Compound; Space group; Functional; Remark; Total magnetic moment per atom [μ_B/atom]
monoclinic Mn3CoP4; Pm; DFT (r2SCAN); -; 0.0
orthorhombic RuIrO4; Cmmm; DFT (r2SCAN); the magnetic order is undecided; 0.0
tetragonal Sr2RuNbO6; I4/m; DFT (r2SCAN); -; 0.1
wolframite-type GaTaO4; -; DFT (r2SCAN); -; 0.0